Ag substituting for Ni at the (110) twin boundary in MnP-type NiSi (substituting for Ni 2.9 Å from the boundary plane, one solute atom per 0.68 nm²) was studied in r²SCAN (remark: not checked against measurements), where its E_seg vs. substitutional solute in bulk NiSi (E_seg < 0: segregation favored) equals -0.02 eV.